Simulation summary

formula	symmetry	method	shear modulus [GPa]	Young's modulus of elasticity [GPa]	Poisson ratio	crystal density [g cm⁻³]	inverse volume compressibility [GPa]	universal anisotropy
ScPd5Se (scandium palladium selenide)	P4/mmm	DFT (r2SCAN)	47.6	129	0.35	9.47	142	0.51